At the Boltzmann equation in r2SCAN+rVV10, with O's mass set to 300 level, Tm2PtO2Se2Cl2 [P-3m1] (temperature: 300, mass of: O, mass: 300.0) shows a share of κ_lat due to interband phonon tunnelling at 300 K (r2SCAN, Boltzmann equation, mass substitution on one element) of 1 %, a Γ_4ph/Γ_total of heat-carrying phonons at 300 K (r2SCAN, BTE, mass of one element changed) of 6 %, a phonon mean free path at 50% cumulative lattice thermal conductivity at 300 K (BTE, r2SCAN, one element's mass changed) of 170.9 nm, a r2SCAN phonon thermal conductivity in the a direction at 300 K from Boltzmann transport theory with one element's mass artificially altered of 32.42 W m-1 K-1, a b-direction κph at 300 K from the Peierls–Boltzmann equation at the r²SCAN level, with one element assigned a different atomic mass of 32.42 W m-1 K-1 and a phonon thermal conductivity in the c direction at 300 K from the BTE with r2SCAN force constants and one element assigned a different mass of 0.49 W m-1 K-1. According to Boltzmann equation in r2SCAN, with Pd's mass set to 24.3, Li2MgPdO3 [Pmmn] (temperature: 300, mass of: Pd, mass: 24.3) has a share of κ_lat due to interband phonon tunnelling at 300 K (r2SCAN, Boltzmann equation, mass substitution on one element) of 4 %, a Γ_4ph/Γ_total of heat-carrying phonons at 300 K (r2SCAN, BTE, mass of one element changed) of 9 % and a phonon mean free path at 50% cumulative lattice thermal conductivity at 300 K (BTE, r2SCAN, one element's mass changed) of 24.5 nm.